At the transition-state theory on rev-vdW-DF2//r2SCAN+rVV10 level, the reaction O-H* + Ru(tmm)(CO)3 → O-Ru(CO)3(tmm·H)* (Ru(tmm)(CO)3 = tricarbonyl(trimethylenemethane)ruthenium) at a full inhibitor layer of (dimethylamino)dimethyl(3,3,3-trifluoropropyl)silane (bound by SiMe2(C2H4CF3)(NMe2) + H* → SiC5H10F3* + C2H7N; 2.1 per nm²), less one molecule per cell, on non-crystalline SiO2 with 4.1 surface OH groups per square nanometer (1.45 nm² periodic slab, gas held at 10 Pa) (remark: not checked against measurements; one patch of a glass that a learned potential made; the product can fall back, so it assumes a further step that takes 1 s; the slab has a lower form; with estimated vibrations) shows a log10 of the net rate per site in s⁻¹ at 150 °C, ignoring competing reactions of -10.4, a log10 of the net rate per site in s⁻¹ at 250 °C, ignoring competing reactions of -11.0 and a log10 of the net rate per site in s⁻¹ at 350 °C, ignoring competing reactions of -11.6.
According to transition-state theory on ωB97M-V//r2SCAN+rVV10, the reaction Hf(NEtMe)4 → HfC12H32N4(H)* (in which the surface's O-H bond parts, with what it took from the surface in brackets; Hf(NEtMe)4 = tetrakis(ethylmethylamido)hafnium) at a full inhibitor layer of acetylacetone (enol) (bound by Hacac + OH* → C5H7O2* + H2O; 3.3 per nm²), less one molecule per cell, on non-crystalline HfO2 with 6.7 surface OH groups per square nanometer (1.19 nm² periodic slab, gas held at 10 Pa) (remark: not checked against measurements; a product has no bond to the surface, and might desorb; crowded by its periodic images; one patch of a glass that a learned potential made; the product can fall back, so it assumes a further step that takes 1 s; with estimated vibrations) has a log10 of the net rate per site in s⁻¹ at 150 °C, ignoring competing reactions of -19.8, a log10 of the net rate per site in s⁻¹ at 250 °C, ignoring competing reactions of -19.5 and a log10 of the net rate per site in s⁻¹ at 350 °C, ignoring competing reactions of -19.3.
At the transition-state theory on rev-vdW-DF2//r2SCAN+rVV10 level, the reaction Ru(tmm)(CO)3 → C7H5O3Ru* + H* (by C-H scission; Ru(tmm)(CO)3 = tricarbonyl(trimethylenemethane)ruthenium) at a full inhibitor layer of 1-octanethiol (bound by OctSH → C8H17S* + ½ H2; 5.7 per nm²) on bare Ru(0001) (1.57 nm² cell, gas at 10 Pa) (remark: not checked against measurements; from a constrained structure, not a true saddle; the final products' energy is unknown; the inhibitors move aside, over an unknown barrier; with estimated vibrations) shows a log10 of the net rate per site in s⁻¹ at 150 °C, ignoring competing reactions of -64.2, a log10 of the net rate per site in s⁻¹ at 250 °C, ignoring competing reactions of -52.2 and a log10 of the net rate per site in s⁻¹ at 350 °C, ignoring competing reactions of -44.0.
According to transition-state theory on r2SCAN+rVV10, the reaction [C4H9S]* + Si(OH)(OtBu)3 → OH* + [C4H9S]Si(OtBu)3 (Si(OH)(OtBu)3 = tris(tert-butoxy)(hydroxy)silane) at a full inhibitor layer of butanethiol (bound by BuSH → C4H9S* + ½ H2; 6.1 per nm²) on bare Cu(111) (1.48 nm² cell, gas at 10 Pa) (remark: not checked against measurements; a surface atom is drawn up, over an unknown barrier; an inhibitor lifts off the surface, over an unknown barrier; from a constrained structure, not a true saddle; the final products' energy is unknown; with estimated vibrations) has a log10 of the net rate per site in s⁻¹ at 150 °C, ignoring competing reactions of -55.9, a log10 of the net rate per site in s⁻¹ at 250 °C, ignoring competing reactions of -45.6 and a log10 of the net rate per site in s⁻¹ at 350 °C, ignoring competing reactions of -38.5.
At the transition-state theory on optB88-vdW//r2SCAN+rVV10 level, the reaction MoCl5 → MoCl4* + Cl* at a full inhibitor layer of ethanol (bound by EtOH + OH* → C2H5O* + H2O; 4.7 per nm²) on non-crystalline Ta2O5 with 4.7 surface OH groups per square nanometer (1.27 nm² periodic slab, gas held at 10 Pa) (remark: not checked against measurements; an unconfirmed saddle; in the adsorbed product the ligand only bridges to the surface; one patch of a glass that a learned potential made; the product can fall back, so it assumes a further step that takes 1 s; the slab has a lower form; with estimated vibrations) shows a log10 of the net rate per site in s⁻¹ at 550 °C, ignoring competing reactions of -12.7.
At the transition-state theory on rev-vdW-DF2//r2SCAN+rVV10 level, the reaction C4H9S* → C4H9* + S* at a full inhibitor layer of butanethiol (bound by BuSH → C4H9S* + ½ H2; 6.1 per nm²) on clean W(110) (A = 1.48 nm² per cell) (remark: r2SCAN+rVV10 missed its lab check on layers' densities and losses; the loss may only thin the layer; the product can fall back, so it assumes a further step that takes 1 s; the products may lie far above their lowest places; with estimated vibrations) shows a log10 of the net rate per site in s⁻¹ at 150 °C, ignoring competing reactions of 3.7, a log10 of the net rate per site in s⁻¹ at 250 °C, ignoring competing reactions of 2.9, a log10 of the net rate per site in s⁻¹ at 350 °C, ignoring competing reactions of 2.4 and a log10 of the net rate per site in s⁻¹ at 450 °C, ignoring competing reactions of 2.0.
At the transition-state theory on r2SCAN+rVV10 level, the reaction MoCl5 → MoCl4* + Cl* at a full inhibitor layer of octylphosphonic acid (bound by OctPO3H2 → PC8H18O3* + ½ H2; 5.0 per nm²) on clean TiN(100) (1.78 nm² periodic slab, gas held at 10 Pa) (remark: not checked against measurements; a product has no bond to the surface, and might desorb; an unconfirmed saddle; the adsorbed precursor is ionized, so this holds only at about one per cell; the product can fall back, so it assumes a further step that takes 1 s; with estimated vibrations) shows a log10 of the net rate per site in s⁻¹ at 250 °C, ignoring competing reactions of 0.8, a log10 of the net rate per site in s⁻¹ at 400 °C, ignoring competing reactions of 0.0 and a log10 of the net rate per site in s⁻¹ at 550 °C, ignoring competing reactions of -2.2.
At the transition-state theory on HSE06-D3(BJ)//r2SCAN+rVV10 level, the reaction [C2H5O]* + MoO2Cl2 → Cl* + [C2H5O]MoO2Cl at a full inhibitor layer of ethanol (bound by EtOH + OH* → C2H5O* + H2O; 3.4 per nm²) on amorphous MoO3 with 4.1 × 10¹⁴ OH/cm² (model of Mo native oxide) (1.46 nm² periodic slab, gas held at 10 Pa) (remark: not checked against measurements; a structure isn't fully relaxed; from a constrained structure, not a true saddle; one patch of a glass that a learned potential made; with estimated vibrations) shows a log10 of the net rate per site in s⁻¹ at 250 °C, ignoring competing reactions of 3.1, a log10 of the net rate per site in s⁻¹ at 400 °C, ignoring competing reactions of 2.5 and a log10 of the net rate per site in s⁻¹ at 550 °C, ignoring competing reactions of 1.9.
At the transition-state theory on r2SCAN+rVV10 level, the reaction MoF6 → MoF4* + F* + F* at a full inhibitor layer of butanethiol (bound by BuSH → C4H9S* + ½ H2; 5.9 per nm²), less one molecule per cell, on bare Mo(110) (1.54 nm² cell, gas at 10 Pa) (remark: not checked against measurements; from a constrained structure, not a true saddle; the inhibitors move aside, over an unknown barrier; with estimated vibrations) shows a log10 of the net rate per site in s⁻¹ at 250 °C, ignoring competing reactions of 4.2, a log10 of the net rate per site in s⁻¹ at 400 °C, ignoring competing reactions of 4.1 and a log10 of the net rate per site in s⁻¹ at 550 °C, ignoring competing reactions of 4.1.
At the transition-state theory on ωB97M-V//r2SCAN+rVV10 level, the reaction N-[C6H12BO2]* + Ru(EtCp)2 → N-Ru(EtCp)* + [C6H12BO2]EtCp (Ru(EtCp)2 = bis(ethylcyclopentadienyl)ruthenium) at a full inhibitor layer of pinacolborane (bound by HBpin + H* → BC6H12O2* + H2; 1.7 per nm²), less one molecule per cell, on amorphous Si3N4 film surface with NH2 and NH site densities of 4.3 and 4.3 nm⁻², respectively (1.16 nm² periodic slab, gas held at 10 Pa) (remark: not checked against measurements; from a constrained structure, not a true saddle; its edge-sharing tetrahedra may be unusually reactive; one patch of a glass that a learned potential made; the final products' energy is unknown; the slab has a lower form; with estimated vibrations) shows a log10 of the net rate per site in s⁻¹ at 150 °C, ignoring competing reactions of -64.2, a log10 of the net rate per site in s⁻¹ at 250 °C, ignoring competing reactions of -52.0 and a log10 of the net rate per site in s⁻¹ at 350 °C, ignoring competing reactions of -43.9.
At the transition-state theory on optB88-vdW//r2SCAN+rVV10 level, the reaction Si-H* + MoOCl4 → Si-Cl* + MoHOCl3 on Si(110), with one H on each top Si atom (1.25 nm² cell, gas at 10 Pa) (remark: r2SCAN+rVV10 missed its lab check on sticking probabilities; an electron probably moves on adsorption; the path was followed in a higher electronic state; with estimated vibrations) shows a log10 of the net rate per site in s⁻¹ at 150 °C, ignoring competing reactions of -8.3, a log10 of the net rate per site in s⁻¹ at 250 °C, ignoring competing reactions of -6.8, a log10 of the net rate per site in s⁻¹ at 350 °C, ignoring competing reactions of -5.8 and a log10 of the net rate per site in s⁻¹ at 450 °C, ignoring competing reactions of -5.0.